Calculated properties

Q: What does PBEsol give for the (10$\bar{1}$1) surface of LiAg$_{3}$ [P6$_{3}$/mmc, No. 194] (10.1 Å thick film)?
A: The average nearest-neighbor distance ⟨d$_{NN}$⟩ is 2.729 Å, the height difference between the highest and lowest nuclei in the film is 9.492 Å and the minimum nearest-neighbour distance is 2.569 Å.

Task: estimate the PBEsol result for the neutral V$_{\mathrm{W}}$ defect in tetragonal tungsten disilicide [I4/mmm, No. 139] (27-site supercell, μ_W at the W-rich limit).
Answer: defect formation enthalpy ΔH$_{f}$ 3.37 eV